Computed values

crystal; space group; system; theory; remark; result
Pd3 Te10 Zr2; P-1, no. 2; v_Pd^× defect (site 1 of 2), 30-atom supercell; rVV10; -; "mean outward shift of the defect site's first shell of neighbours -0.150 Å; largest shift of a host atom 1.059 Å"
PbTe2; Pa-3; neutral Pb-on-Te antisite, 24-atom cell; r²SCAN; -; "mean outward shift of the defect site's first shell of neighbours -0.027 Å; largest shift of a host atom 0.078 Å"
Bi4 In5 Sn2; P2/m, no. 10; v_In^× defect (site 2 of 3), 33-atom supercell; GGA-PBEsol; -; "mean outward shift of the defect site's first shell of neighbours -0.109 Å; largest shift of a host atom 0.332 Å"
Si13 Sn3; Cm, no. 8; v_Si^× defect (site 12 of 13), 48-atom supercell; GGA-PBEsol; doubtful: a label or description may not fit the structure that was computed; mean outward shift of the defect site's first shell of neighbours -0.564 Å
Al1 Ga6 In1 N8; F-43m, no. 216; v_Ga^× defect, 32-atom supercell; GGA-PBEsol; -; "mean outward shift of the defect site's first shell of neighbours 0.209 Å; largest shift of a host atom 0.298 Å"
As1 Cl1 Se1; C2/m, no. 12; As_Se^× defect, 36-atom supercell; rVV10; -; "mean outward shift of the defect site's first shell of neighbours -0.106 Å; largest shift of a host atom 0.175 Å"
Pt12 Sc1 Sn3; P4/mmm, no. 123; v_Sn^× defect (site 2 of 2), 32-atom supercell; r²SCAN; -; "mean outward shift of the defect site's first shell of neighbours -0.064 Å; largest shift of a host atom 0.154 Å"
Al4 Ir3 La2 Pd1; P-4m2, no. 115; Pd_La^× defect, 40-atom supercell; r²SCAN; -; "mean outward shift of the defect site's first shell of neighbours -0.060 Å; largest shift of a host atom 0.157 Å"
Cd6 Hg1 S5 Se2; R3m, no. 160; v_S^× defect (site 3 of 5), 42-atom supercell; r²SCAN; -; "mean outward shift of the defect site's first shell of neighbours -0.272 Å; largest shift of a host atom 0.644 Å"
Co4NiCu3; R-3m; neutral Cu-on-Co antisite (next to 6 Co, 4 Cu and 2 Ni), 32-atom cell; r²SCAN; -; "mean outward shift of the defect site's first shell of neighbours 0.010 Å; largest shift of a host atom 0.038 Å"
Al4 As7 Ga4 Sb1; Cm, no. 8; v_As^× defect (site 1 of 7), 32-atom supercell; r²SCAN; -; "mean outward shift of the defect site's first shell of neighbours -0.177 Å; largest shift of a host atom 0.585 Å"
Co3 Fe1 Si4; R3, no. 146; Si_Fe^× defect, 32-atom supercell; r²SCAN; -; "mean outward shift of the defect site's first shell of neighbours 0.023 Å; largest shift of a host atom 0.172 Å"